Formula & Space group & Method & Remark & Result \\
\hline
Zr$_2$O$_3$S & No. 129 & r2SCAN & - & volume 12 Å³/atom \\
potassium ditelluride & No. 55 & r2SCAN+rVV10 with independent particles and HSE06's gap, where absorption reaches 1 per μm & by direct transitions alone, 0.68 eV above the indirect gap & photon energy at which absorption reaches 1 per μm 2.16 eV \\